Q: What does SevenNet-0 (machine-learned potential) give for CuGaF<sub>4</sub> (R-3m)?
A: The formation energy is -1.8 eV per atom.

Task: estimate the GGA-PBEsol result for nickel(II) metavanadate (C2/m).
Answer: formation energy -2.0 eV per atom

Q: What does r²SCAN give for GaScAl<sub>2</sub>O<sub>6</sub> (Pmma) (Pmma chemical order, 33% hetero-pairs)?
A: The formation energy is -3.1 eV per atom.

Q: What does r2SCAN+SOC give for TiGe (I-4m2) (remark: doubtful: it includes the strain energy of another functional's geometry)?
A: The formation energy is -0.3 eV per atom.

Q: What does PET-MAD-S 1.6 (machine-learned potential) give for beta-MgPd<sub>3</sub> (Pm-3m)?
A: The formation energy is -0.5 eV per atom.

Q: What does PET-OMat-S+D3(BJ) (machine-learned potential) give for AlB<sub>7</sub>N<sub>8</sub> (Cmm2)?
A: The formation energy is -1.2 eV per atom.

Q: What does GGA-PBEsol give for TaNb<sub>2</sub>C<sub>3</sub> (C2/m)?
A: The formation energy is -0.6 eV per atom.

Task: estimate the PET-MAD-S 1.6 (machine-learned potential) result for W4Ge3Si5 (Cm).
Answer: formation energy -0.1 eV per atom

Q: What does PBE+U give for Ag<sub>2</sub>TlVF<sub>7</sub> (Imma)?
A: The formation energy is -2.2 eV per atom.

Q: What does GGA-PBE give for CaZn3Te4 (Amm2)?
A: The formation energy is -0.6 eV per atom.

Q: What does GGA-PBEsol give for TaMo<sub>3</sub>S<sub>7</sub>Te (Cm) (remark: doubtful: it includes the strain energy of another functional's geometry)?
A: The formation energy is -0.9 eV per atom.

Task: estimate the PBE+U result for Ba<sub>3</sub>FeV<sub>2</sub>O<sub>9</sub> (P6<sub>3</sub>/mmc).
Answer: formation energy -2.8 eV per atom

Task: estimate the SevenNet-l3i5 (machine-learned potential) result for KGe<sub>3</sub>P<sub>3</sub> (Pmc2<sub>1</sub>).
Answer: formation energy -0.2 eV per atom

Task: estimate the GGA-PBEsol result for CdTi<sub>4</sub>P<sub>4</sub>S (I4/mmm).
Answer: formation energy -0.6 eV per atom

Task: estimate the GGA-PBE result for Zr3SiO8 (P2/m) (remark: doubtful: it includes the strain energy of another functional's geometry).
Answer: formation energy -3.1 eV per atom

Task: estimate the PET-MAD-S 1.6 (machine-learned potential) result for ordered Si<sub>2.5</sub>Ge<sub>0.5</sub>C<sub>2</sub> (Imm2).
Answer: formation energy 0.0 eV per atom

Task: estimate the PET-OMat-S (machine-learned potential) result for FeB4 (Pnnm).
Answer: formation energy -0.2 eV per atom

Task: estimate the PET-OMAD-S+D3(BJ) (machine-learned potential) result for InAl<sub>5</sub>Sb<sub>6</sub> (P3m1).
Answer: formation energy 0.0 eV per atom

Task: estimate the SevenNet-l3i5 (machine-learned potential) result for hafnium(IV) oxide (P3<sub>1</sub>21).
Answer: formation energy -3.3 eV per atom
When HfO2 (phase not stated) is measured, the formation enthalpy is -271.1 kcal/mol (298 K).

Q: What does PET-OMat-S (machine-learned potential) give for GaAl5N6 (P3m1)?
A: The formation energy is -1.3 eV per atom.

Task: estimate the r²SCAN result for ordered Sn<sub>0.5</sub>Ge<sub>0.5</sub>Se<sub>2</sub> (P-3m1) (remark: doubtful: it includes the strain energy of another functional's geometry).
Answer: formation energy -0.2 eV per atom

Task: estimate the WC result for Sr<sub>2</sub>LaNbO<sub>6</sub> (P4/mmm) (remark: doubtful: it includes the strain energy of another functional's geometry).
Answer: formation energy -2.7 eV per atom

Q: What does AM05 give for MnCoB<sub>2</sub> (I-4m2) (remark: doubtful: it includes the strain energy of another functional's geometry)?
A: The formation energy is -0.5 eV per atom.

Task: estimate the GGA-PBEsol result for Y<sub>2</sub>AlAs<sub>3</sub> (P-6m2).
Answer: formation energy -0.9 eV per atom